Calculated properties

Re₄ZrGe₂ in P4₂/mnm, #136
functional: DFT (r2SCAN)
density: 14.49 g/cm³
energy above competing phases: 57 meV/atom
cohesive energy: 6.44 eV/atom
states at Fermi level: 0.48 per eV per atom

Ni₂Co₂Fe in P4/mmm, #123
functional: DFT (r2SCAN)
density: 8.90 g/cm³
energy above competing phases: 30 meV/atom
cohesive energy: 4.76 eV/atom
states at Fermi level: 0.54 per eV per atom

Sb₈O₁₁ in Cm, #8
functional: r2SCAN+rVV10
density: 5.59 g/cm³
energy above competing phases: 35 meV/atom
cohesive energy: 4.16 eV/atom

Pt2Ga2Al in P-3m1
functional: DFT (r2SCAN)
density: 11.44 g/cm³
energy above competing phases: 29 meV/atom
cohesive energy: 4.92 eV/atom
states at Fermi level: 0.18 per eV per atom

Ag₂Zr₅Sb in I4/mcm, #140
functional: r2SCAN+rVV10
density: 7.63 g/cm³
energy above competing phases: 127 meV/atom
cohesive energy: 5.11 eV/atom
states at Fermi level: 0.75 per eV per atom

K7LiPb8O12 in R3
functional: DFT (r2SCAN)
density: 5.92 g/cm³
energy above competing phases: 34 meV/atom
cohesive energy: 3.68 eV/atom

Al₂CdSiAs₄ in I4̄2m, #121
functional: r2SCAN+rVV10
density: 4.44 g/cm³
energy above competing phases: 5 meV/atom
cohesive energy: 3.63 eV/atom

vanadium pentoxide in P4, #75
functional: DFT (r2SCAN)
density: 3.37 g/cm³
energy above competing phases: 17 meV/atom
cohesive energy: 5.82 eV/atom
lab value: V2O5 (orthorhombic, Pmmn): density 3.35 g/cm³, cohesive energy 3802 kJ/mol (atomization energy at 0 K)